DFT results

orthorhombic Ti2Si3 (space group Fmmm) by r2SCAN => calculated bandgap 0.00 eV
MgHg3Te4 (space group P-43m), (100) surface by r²SCAN+rVV10 => IP 5.53 eV
Rb3PdO2 (space group Pnnm) by r2SCAN => total magnetic moment per atom 0.00 μB per atom
Ag2InGaTe4 (space group I-4) by Boltzmann equation in the hybrid HSE06 => κ_C/(κ_P + κ_C) at 300 K (phonon BTE, HSE06) 3.61 %, anisotropy factor κ_lat(max)/κ_lat(min) at T = 300 K from the BTE with the HSE06 hybrid functional 1.01, lattice contribution to the thermal conductivity at 300 K, minimized over direction (Boltzmann equation, HSE06 hybrid functional) 2.01 W/(m K), HSE06 mean relative line width of the phonon modes at 300 K from the Peierls-Boltzmann equation 3.24 %, HSE06 lattice thermal conductivity κ_lat at 300 K, averaged over x, y and z 2.02 W/(m K)
tetragonal As2OS2 (space group P4/nmm) by HSE06+D3 => total magnetic moment per atom 0.00 μB per atom
CaMgB2O5 (space group P21/c), gap: HSE06, wavelength: 589, thickness: 500 by r²SCAN with independent particles and HSE06's gap, at 589 nm => index of refraction at λ = 589 nm (if hν is below the direct bandgap) 1.67, Δn at 589 nm (for hν < direct E_g) 0.042
orthorhombic Ag2Zn7 (space group Cmcm) by r2SCAN => bulk modulus 101 GPa
SrCu2GeSe4 (space group Ama2) by r²SCAN, Reuss's bound at 300 K => r2SCAN Reuss-averaged bulk modulus at 300 K 42.8 GPa